1. elementary step Al(CH3)F* + * → Al(CH3)* + F* on Pt(111): optB88-vdW//rev-vdW-DF2 (remark: this method puts whole depositions too far uphill; a bond is so stretched that an adsorbate may be little more than its pieces) reaction energy for separately adsorbed reactants and products 1.89 eV
2. hydroxylated monoclinic ZrO2(001), with 7.5 bridging OH per nm², band of the antisymmetric deformation of CH3 bonded to Si (6 modes per cell) at the reacting site after the step O-H* + SiMe3(NMe2) → O-SiMe3* + HNMe2, 1.1 nm² cell: r²SCAN+rVV10 (remark: such values missed their lab check in r2SCAN+rVV10; the product may have lower forms) lower end of the band's harmonic frequency range 1432 cm⁻¹, harmonic vibrational frequency of the band's highest mode 1464 cm⁻¹, harmonic wavenumber for polarization perpendicular to the surface 1459 cm⁻¹, harmonic wavenumber for an electric field parallel to the surface 1450 cm⁻¹
3. CaTiO3 in the perovskite structure with 1 Na and 1 Nb substituting for Ca and Ti, respectively, per 8 f.u., P1, one SQS, σij = 0: DD-PBE0 on r²SCAN+rVV10 geometries (remark: not checked against measurements) calculated bandgap 3.93 eV
4. gaseous MoCpBr(CO)2: ωB97M-V//ωB97X-D3(BJ) singlet–triplet energy difference (triplet minus singlet) 5.5 kJ mol⁻¹
5. TiN(001)/m-HfO2(010)/TiN(001) stack with 7.5 excess O nm⁻² and an interstitial C, N = 9.4×10¹³ cm⁻², 0.7 Å from the electrode's outermost plane at interface 1: LAK (remark: one site in one model; not checked against measurements) formation energy at the electrode's Fermi level (against graphite) 1.98 eV
6. reaction Zr(cyclo[CCHCHCHCH])CpCl2* → ZrCpCl2* + cyclo[CCHCHCHCH]* on Al-terminated D023-ZrAl3(110): optB88-vdW//rev-vdW-DF2 (remark: this method puts whole depositions too far uphill) reaction energy for separately adsorbed reactants and products 0.01 eV
7. clean rutile TiO2(110), ordered monolayer of the thiol C11H22S (R-SH → RS* + H*, R = undec-10-enyl, H* on a surface anion), Γ = 5.23 molecules nm⁻², 2/cell: r²SCAN+rVV10 on rev-vdW-DF2 geometries (remark: not checked against measurements; sensitive to the slab's thickness; not every molecule is bonded to the surface; protons moved, so the layer isn't quite the equation's product) reaction energy per molecule relative to the uncoated surface and gas-phase molecules (negative = favorable) -1.49 eV
8. beta-Ga2O3 (C2/m), P on O's site, on the O site with 4 Ga neighbours at a mean 2.01 Å, net spin 0 μB at charge +5 and 1 μB at charge +4: HISS (remark: it has rearranged away from the named sites; the same atoms are lower as another defect; one charge is never the lowest (negative U); an unsure charge correction; the host also self-traps holes; such values missed their lab check) vertical luminescence energy for valence-band hole capture, initial defect charge +4 0.93 eV
9. ZnSe (F-43m) at a substitutional Cl doping level of 3.4×10²⁰ cm⁻³ (Se-site dopant fraction x = 1.56%), periodic doping, neutral charge state, lattice vectors held at pristine r2SCAN values, -43m symmetry at the dopant: r²SCAN (remark: not checked against measurements) mean NN distance dNN of Cl 2.611 Å, Cl displacement from the substitutional site 0.00 Å, avg. NN bond length of the replaced host atom (undoped) 2.454 Å
10. clean GaN(10-10) surface, reaction CBr4(g) → CBr3* + Br* (dissociative adsorption; CBr3 goes to the Ga atom and Br to the N atom) at two bonded surface atoms (bare Ga and bare N), A = 1.32 nm² per surface cell: r²SCAN+rVV10 ZPE contribution to the adsorption energy of the precursor state before reaction 0.01 eV, change in the product's energy relative to the separated reactants on including ZPE 0.00 eV
11. one F atom on free-standing monolayer 1H-MoS2 with two S vacancies, one in each face and as close as they can be: HSE06-D3(BJ) on r²SCAN+rVV10 geometries (remark: r2SCAN+rVV10 missed the one such barrier measured; bonds of the sheet break open; only between two bound sites, not for getting free; leaving the opening costs more; partly strain, at r2SCAN+rVV10's lattice constant) penetration barrier through the sheet from the landing site 1.64 eV
12. reaction TaCpN* + H* → TaN* + CpH* on N-terminated ε-TaN(10-11): optB88-vdW//rev-vdW-DF2 (remark: this method puts whole depositions too far uphill) reaction energy for separately adsorbed reactants and products 1.31 eV
13. trinickel silicide (Pm-3m, #221), S(i) migration, S adjacent to 6 Ni at the highest saddle of the three-dimensional diffusion path, with host Ni shifted out of lattice positions: r²SCAN shortest sulfur-nickel distance 1.96 Å, S offset from the closest perfect-lattice Ni position (a vacancy) 0.83 Å, S jump distance 1.30 Å
14. tungsten (Pm-3n, #223), A15 structure, (001)[010] shear, all other stress components relaxed: r²SCAN elastic strain energy per atom at a shear strain of 1.4% 1.1 meV/atom, elastic strain energy per atom at a shear strain of 3.5% 6.6 meV/atom, elastic strain energy per atom at a shear strain of 7% 26.4 meV/atom, elastic strain energy per atom at a shear strain of 10.5% 59.3 meV/atom, elastic strain energy per atom at a shear strain of 14% 105.5 meV/atom, elastic strain energy per atom at a shear strain of 17.5% 164.1 meV/atom
15. monoclinic HfO2 (P21/c), Cu on Hf's site, charge -2, 1 unpaired electron, Cu relaxed off the site, no free-carrier scattering, averaged over directions: HSE06 (partly with r²SCAN force constants) + T-matrix and Boltzmann transport (remark: the same calculation in r2SCAN missed its lab check on dopants that give free carriers; the defect's scattering is probably a little low; leaves out scattering by the defect's spin or reorientation; the host's anharmonic force constants fit less well than usual) lattice thermal conductivity at 300 K for a defect concentration of 1 × 10¹⁷ cm⁻³ 13.1 W/m·K, κ_lat(300 K) at a defect concentration of 1×10¹⁸ cm⁻³ 13.0 W/m·K, lattice thermal conductivity (LTC) with 1 × 10^19 defects/cm^3 at T = 300 K 12.7 W/m·K, 300 K lattice thermal conductivity at a defect density of 1E20 cm-3 10.4 W/m·K, lattice thermal conductivity (LTC) with 1 × 10^21 defects/cm^3 at T = 300 K 5.47 W/m·K
16. amorphous gallium-zinc oxide (2:1 Ga:Zn), Ga atom (neighbours O at 1.82, 1.87 and 1.88 Å; H at 1.54 Å; nearest metal Ga at 2.72 Å; 1.54 Å from the defect) at an O vacancy with one H 3.5 Å away (charge -1; as H on metal; the missing O was bonded to 2 Ga and 1 Zn; the metals nearest to the vacant site are Ga at 1.3 Å, Ga at 1.8 Å, Zn at 2.1 Å, Ga at 3.2 Å and Ga at 3.5 Å): r²SCAN ΔSCF (remark: not checked against measurements; a learned potential made the glass; metals trap two of the electrons; without the cell's charged background, about 0.2 eV higher per unit of positive charge) Ga 2p binding energy relative to the average for gallium in the defect-free film -0.45 eV